| Compound | Space group | Method | Formation energy [eV/atom] |
|---|---|---|---|
| BaGaPt | P-6m2 | r2SCAN | -0.83 |